Formula	Symmetry	System	Theory	Result
alpha-Al2O3	R-3c	Rh on Al's site, charge -1, spin 1/2, about C1 symmetry	PBEsol on HSE06 geometries	net spin on all the Al atoms 0.01 electrons; net spin on all the O atoms 0.28 electrons; net spin on all the Rh atoms 0.72 electrons
2H-AlN	-	N-B pair (Nᵢ–B(Al)), charge +2, spin 1/2, about Cs symmetry	DD-PBE0 on HSE06 geometries	net spin on all the Al atoms 0.09 electrons; net spin on all the B atoms -0.01 electrons; net spin on all the N atoms 0.92 electrons